Simulation summary

At the DFT-PBEsol level, LiInSn2O6 (space group No. 25) shows an E_f of -1.58 eV/atom.

At the SevenNet-0+D3(BJ) (machine-learned potential) level, In4S3Se3 (space group No. 10) shows an E_f of -0.59 eV/atom.